| Crystal | System | Functional | Remark | Result |
|---|---|---|---|---|
| clean (0001) surface of β-Si₃N₄ | surface N atom (bonded to 2 Si, and to S of the adsorbate; 0.2 Å below the adsorbate-free surface's top heavy atom) beside reacted EtSH (split into C2H5S (on N and Si) and H (on Si)), adsorbed at a surface density of 0.67 × 10¹⁴ per cm² | HSE06 ΔSCF on r2SCAN+rVV10 geometries | its lab check passed, but had no case like this; the surface is metastable, as it has a lower form; other products may be lower | core-level N 1s binding energy (from the vacuum level of the adsorbate-free surface, calibrated to one measured line) 404.31 eV; core-level N 1s binding-energy shift (relative to the substrate's own line) 1.65 eV |
| α-cristobalite SiO2(101) with 4.9 single silanols per nm² | N atom (in C2H6NSi; bonded to 2 C and Si; accepting an H bond from O) of the adsorbed product of the step O-SiH(NMe2)2* → O-SiH(NMeCH2)* + HNMe2 (earlier: SiH(NMe2)3 binds at O-H and loses NMe2 as HNMe2), coverage 0.61 per nm² | PBEsol ΔSCF on r2SCAN+rVV10 geometries | its lab check passed, but had no case like this; the product may have lower forms | core-level N 1s binding energy (from the vacuum level of the adsorbate-free surface, calibrated to one measured line) 404.61 eV |